DFT results

With DFT-r2SCAN, we obtain for Ni85Zr15 amorphous alloy (remark: a learned potential made the glass) a density ρ of 8.684 g/cm^3, a mean coordination of 12.2, an average bond distance of 2.571 angstrom and a formation energy of -0.149 eV per atom.
With DFT-r2SCAN, we obtain for amorphous 74TiO2–19HfO2–7BaO (mol%) (remark: a learned potential made the glass) a static dielectric constant of 26.8.
Calculations on amorphous 69ZnO–25MgO–6SnO2 (mol%) with r2SCAN with HSE06's shift (remark: a learned potential made the glass) yield a refractive index (633 nm) of 1.969.
With r2SCAN+rVV10, we obtain for a-Ge37Te29Se28S6 (remark: a learned potential made the glass) a density ρ of 4.718 g/cm^3, a Young's modulus of 20.0 GPa, a mean coordination of 2.76, an average bond distance of 2.500 angstrom and a formation energy of -0.0838 eV per atom.
With DFT-r2SCAN, we obtain for amorphous 25Al2O3–50SiO2–25BaO (mol%) (remark: a learned potential made the glass) a static dielectric constant of 7.64.
With r2SCAN+rVV10, we obtain for amorphous 25.8In2O3–50.3ZnO–23.9HfO2 (mol%) (remark: a learned potential made the glass) a density ρ of 7.057 g/cm^3, a Young's modulus of 108 GPa, an average coordination number of the cations of 5.19, an average bond distance of 2.086 angstrom and a formation energy of -2.15 eV per atom.
Calculations on amorphous 40.3In2O3–21Ga2O3–24.2ZnO–14.5SiO2 (mol%) with DFT-r2SCAN (remark: a learned potential made the glass) yield a static dielectric constant of 14.4.
Calculations on amorphous 42.3Ta2O5–33.8ZrO2–11.5Al2O3–12.3SiO2 (mol%) with DFT-r2SCAN (remark: a learned potential made the glass) yield a static dielectric constant of 15.8.